Simulation summary

We ran GGA-PBE on the trigonal CuFeSe2 (11-20) surface (P3m1) (thickness t = 3.9 Å) (remark: doubtful) and found that its density of states within about 0.2 eV of the Fermi level is 0.817 states/eV per atom.